Simulation summary

With r2SCAN+rVV10, we obtain for the band of the bend of OH bonded to Si (the lower in wavenumber of 2 such; 2 modes per cell) at the reacting site before the step O-Ru(C5H5)* + HCOOH → O-Ru(O2CH)* + CpH (earlier: RuCp2 binds at O-H and loses Cp as CpH) on SiO₂(101) (α-cristobalite, 4.9 single silanols/nm²) (1.6 nm² cell) (remark: such values missed their lab check in r2SCAN+rVV10) an intensity-weighted band centre (harmonic) of 987 cm⁻¹ and a harmonic freq. (deuterated, H → D) of 766 cm⁻¹.
With HISS + one-dimensional multiphonon theory with HSE06 coupling, we obtain for interstitial O in wurtzite AlN in P63mc (net spin 1 μB at charge -1 and 0 μB at charge -2, in a metastable form at charge -2) (remark: one charge is never the lowest (negative U); one vibration describes it poorly; depends on where the coupling is taken; such values missed their lab check badly, and real capture can be far faster) a σ_n(T = 300 K) for direct multiphonon capture of an electron at a defect of charge -1 of 1.8e-19 cm².
With harmonic transition-state theory on optB88-vdW//rev-vdW-DF2, we obtain for SiH₃CH₃(ads) → SiH₂CH₃(ads) + H(ads) on TaSi₂(101̄2) (Si termination, F precoverage 15.7 nm⁻²) (1.53 nm² cell) (remark: the same calculation in rev-vdW-DF2 missed its lab check on clean surfaces' barriers; the surface itself rearranges; the layer rearranges into a lower form than its reference; the layer has a lower arrangement that the search missed; counts from the reactant's rearranged layer; the search may have missed a lower arrangement of the layer; may include a further rebuilding of the surface) a base-10 logarithm of the forward reaction rate constant in s⁻¹ at 200 °C of 6.7, a base-10 logarithm of the forward reaction rate constant in s⁻¹ at 300 °C of 7.8 and a base-10 logarithm of the forward reaction rate constant in s⁻¹ at 400 °C of 8.5.
With rev-vdW-DF2, we obtain for the reaction Co(CH2CHCH2)(CO)3* → Co(CH2CHCH)(CO)3* + H* on Co/Si-terminated CoSi(100) precovered with 20.5 Co per nm² (1.56 nm² cell) (remark: this method missed its lab check on clean surfaces' barriers; DFT didn't follow the whole path) a TS energy vs. gas-phase reactant of -3.21 eV.
Calculations on 2H-MoS₂ (space group P63/mmc) doped with 2.3×10²¹ cm⁻³ titanium occupying 12.5% of the molybdenum sites (bulk layered crystal, periodic array of neutral dopants, at the undoped r2SCAN+rVV10 lattice, no spin-orbit coupling) with LAK on r2SCAN+rVV10 geometries (remark: the same calculation in HSE06 missed its lab check) yield a Drude effective mass for an equal density of holes in the rigid bands of the undoped host of 1.09 m_e and an unscreened plasmon energy of the undoped host at matched hole density in the rigid-band approximation (RBA) of 2.42 eV.
With r2SCAN+rVV10, we obtain for the reaction Ta-N + NH3 → Ta-NH2 + H-N of one molecule with one Ta-N bond in a-Ta₃N₅ (lowest found in a search over such bonds) (remark: this method missed its lab check on reaction energies; a learned potential made the glass; the search is unsure in glasses with a metal; the attacked bond doesn't fully break) an energy change on reaction, starting from the free gas and the gas-free glass (negative when favoured) of -0.68 eV.
With RPBE, we obtain for migration of Cl along a Σ3 [11̄0](112) symmetric tilt grain boundary in fcc-Ir (remark: the same calculation in r2SCAN missed its lab check) an E_m(Cl_Ir–V_Ir) along [11̄0] of 2.00 eV, an E_m(Cl_Ir–V_Ir) along [111̄] of 2.08 eV, an E_m^[11̄0] (Cl interstitial/interstitialcy) of 0.95 eV and an E_m^[111̄] (Cl interstitial/interstitialcy) of 2.68 eV.
Calculations on an Al–Ta defect pair (Al_Zr–Ta_Hf) in ZrHfO₄ in Pc (polar orthorhombic phase, Hf and Zr in alternate (001) planes, charge -1, spin 1/2, about C1 symmetry, nucleus: Ta with 7 O at 2.01 to 2.29 Å, part of the defect and with the most spin) with DD-PBE0 on HSE06 geometries (remark: transition-metal guests' couplings missed their lab check; the orbital term is left out, and may be large; the isotropic part lacks core polarization) yield a ¹⁸¹Ta anisotropic hyperfine parameter b (A∥ = a + 2b) of -74.9 MHz.
Calculations on a surface Hf atom (bonded to 6 O, and to P of the adsorbate; 1.1 Å below the adsorbate-free surface's top heavy atom) beside intact adsorbed PH3 on hydroxyl-covered monoclinic HfO₂(001) with a bridging OH density of 7.6 × 10¹⁴ cm⁻² (coverage 0.95 per nm²) with HSE06 ΔSCF on r2SCAN+rVV10 geometries (remark: its lab check passed, but had no case like this; its calibration, in a metal, may not carry over; less sure for a transition metal in a compound) yield a Hf 4f7/2 binding energy (referenced to the vacuum level of the adsorbate-free surface, calibrated to one measured line) of 21.35 eV.
With r2SCAN+rVV10, we obtain for the reaction AlMe3 → AlMe2* + Me* (dissociative adsorption) on bare Cu2O(111) (1.24 nm² cell) (remark: the reference surface relaxed to a lower form; the saddle covers only part of the step) a saddle-point distance R(Al···O) of the bond formed in the reaction of 3.81 Å, a saddle-point distance R(C···Cu) of the bond formed in the reaction of 1.94 Å and a TS bond length of the scissile Al-C bond of 2.43 Å.
With r2SCAN+rVV10, we obtain for a surface Zn atom (bonded to 2 F and O, and to F of the adsorbate; 1.2 Å below the adsorbate-free surface's top heavy atom; one of 2 alike) beside reacted ClF3 (split into ClF2 (on O and Zn) and F (on Zn)) on fluorinated hexagonal (wurtzite) ZnO(101̄0) with a surface F density of 11.9 nm⁻² (coverage 0.75 per nm²) (remark: the surface is metastable, as it has a lower form; other products may be lower) a d_min(Zn–F) of 1.90 Å, a longest Zn-F bond distance of 1.91 Å, a zinc–oxygen bond length of 1.96 Å and a surface–adsorbate Zn–F bond length of 1.99 Å.
Calculations on tetragonal (P42/nmc) Hf0.5Zr0.5O2 with Y on 9.38% of the cation sites and V on 9.38% of the cation sites (stress-free, one quasi-random Hf13Zr13Y3V3O64 cell) with HSE06 on r2SCAN+rVV10 geometries (remark: the same calculation in r2SCAN+rVV10 missed its lab check; the polar phase is strongly distorted) yield an energy relative to the polar orthorhombic Pca2_1 phase of -25.7 meV per formula unit.
Calculations on tetragonal (P42/nmc) Hf0.5Zr0.5O2 with Tm on 12.5% of the cation sites and compensating vacancies on 3.12% of the O sites (stress-free, one quasi-random Hf14Zr14Tm4O62 cell) with DFT-r2SCAN (remark: the same calculation in r2SCAN+rVV10 missed its lab check) yield an energy relative to the polar orthorhombic Pca2_1 phase of -7.1 meV per formula unit.
With DFT-r2SCAN, we obtain for an O atom (bonded to 4 Zn; 3.11 Å from the defect) at interstitial H (charge -1; as H on metal; nearest metals Zn at 1.7 Å, Zn at 1.7 Å, Ga at 2.9 Å, Zn at 3.1 Å and Ga at 3.4 Å) in amorphous oxide with a metal composition of In:Ga:Zn = 1:3:6 (remark: not checked against measurements; a learned potential made the glass; usually not the lowest form at this charge; without the cell's charged background, about 0.2 eV higher per unit of positive charge; with the core hole its sign may differ) an initial-state chemical shift of the O 1s binding energy from its mean in the defect-free film of -0.38 eV and a defect-induced initial-state shift in the O 1s binding energy of the same atom of 0.07 eV.
Calculations on an adsorbed Pt monomer on compressively strained Cu(110) (3%, biaxial) with transition-state theory on PBEsol with r2SCAN+rVV10's prefactor (remark: not checked against measurements; the adatom is metastable, as it's lower once it enters or rearranges the surface; the prefactor is assumed, and may be tenfold off) yield an adatom-surface atom exchange rate per path at 25 °C of 2.4e+09 s⁻¹, an adatom-surface atom exchange rate per path at 100 °C of 9.1e+09 s⁻¹ and an adatom-surface atom exchange rate per path at 250 °C of 4.2e+10 s⁻¹.
Calculations on a C–Ga defect pair (C_O–Ga_Zr) in monoclinic ZrO₂ in P2₁/c (in its lowest form at each charge) with DFT-HSE06 (remark: the supercell may bias an open shell's anisotropy; not checked against measurements) yield a dE_f/dε_∥ ((001) biaxial strain, tension positive, charge state +2, E_F = E_VBM) of -134 meV/% and a formation energy change per unit tensile strain under [100] uniaxial stress, q = +2, E_F at the valence band maximum of -69 meV/%.
With DFT-r2SCAN, we obtain for an O atom (bonded to 2 In and 2 Zn at 2.02 to 2.22 Å) in amorphous indium-zinc oxide (1:2 In:Zn) (defect-free, quenched sample 3) (remark: such values missed their lab check; a learned potential made the glass) a ¹⁷O NMR quadrupolar coupling parameter C_Q of 2.21 MHz and a η (EFG) of 0.12.
Calculations on hexagonal La₂O₃(0001), initially bare, with 1.7 O per nm² each replaced by 2 Cl (1.20 nm² cell) with rev-vdW-DF2//r2SCAN+rVV10 yield a shift of the vacuum level from the unmodified surface, relative to the potential deep in the slab of 1.16 eV.
With LAK with a full core hole on r2SCAN geometries, we obtain for an O atom (of a hydroxyl; neighbours Ga at 1.98 Å (which has 5 O), In at 2.16 Å (6 O), In at 2.51 Å (7 O); H at 1.002 Å; 1.0 Å from the defect) at interstitial H (charge +1; as a hydroxyl; nearest metals Ga at 2.3 Å, Ga at 2.4 Å, In at 2.5 Å, Ga at 3.0 Å and In at 3.0 Å) in amorphous indium-gallium oxide (1:2 In:Ga) (remark: such values missed their lab check; a learned potential made the glass) an O K-edge NEXAFS onset shift referenced to the same atom without the defect of 1.86 eV and an O K-edge absorption centroid shift relative to the same atom without the defect of 1.02 eV.
With r2SCAN with a full core hole, we obtain for an O atom (neighbours Ga at 1.90 Å (which has 5 O), Ga at 1.91 Å (4 O), In at 2.25 Å (6 O), In at 2.43 Å (6 O); 3.97 Å from the defect) at an O vacancy (charge +2; the missing O was bonded to 1 In and 2 Ga; nearest metals Ga at 2.1 Å, In at 2.4 Å, Ga at 2.6 Å, In at 3.3 Å and In at 3.3 Å) in amorphous indium-gallium oxide (2:1 In:Ga) (remark: such values missed their lab check; a learned potential made the glass) an O K-edge NEXAFS onset shift referenced to the same atom without the defect of 0.31 eV and an O K-edge absorption centroid shift relative to the same atom without the defect of 0.04 eV.
With DFT-HSE06, we obtain for a C–vacancy defect pair (C_Al–V_O) in α-Al₂O₃ (net spin 0 μB at charge +3 and 1 μB at charge +2, in a metastable form at charge +3) (remark: one charge is never the lowest (negative U); such values missed their lab check) a structural relaxation energy of the q = +3 state from the atomic positions of the q = +2 state of 2.34 eV, a Huang–Rhys factor S for relaxation in charge state +3 from the geometry of charge state +2 of 31, an effective phonon energy at charge +3, +3/+2 configuration coordinate of 71 meV, a structural relaxation energy of the q = +2 state from the atomic positions of the q = +3 state of 2.23 eV, a Huang–Rhys factor S for relaxation in charge state +2 from the geometry of charge state +3 of 27 and an effective phonon energy at charge +2, +3/+2 configuration coordinate of 78 meV.
Calculations on the reaction Ru(chd)(CO)3(g) + 1/2 O2(g) → Ru(s) + C6H6(g) + 3 CO(g) + H2O(g) (chd: 1,3-cyclohexadiene) with CCSD(T) with measured sublimation enthalpies yield a ΔH_rxn(298 K) of -0.94 eV.
Calculations on CH2CHC adsorbed on Al/Cu-terminated θ-CuAl2(101) with optB88-vdW//rev-vdW-DF2 (remark: the same calculation in rev-vdW-DF2 missed its lab check) yield a formation energy referenced to gas-phase CH₄ and H₂ of 3.65 eV.
With r2SCAN+rVV10, we obtain for initially clean monoclinic WO₃(001) with 2.8 × 10¹⁴ O atoms per cm² replaced, each by 2 F atoms (1.08 nm² cell) a valence band edge of the top half of the slab, referenced to the vacuum level of -9.19 eV and a LUMO energy of the top half of the slab with respect to the vacuum level of -7.13 eV.